DFT results

O8 Pt4 Sr1 [R-3m] by PBEsol => volume 15.3 Å³/atom
C3 Sn2 Zr5 [R-3m] by optB86b-vdW => near-Fermi-level density of states (DOS, window half-width ≈ 0.2 eV) 0.293 states/eV per atom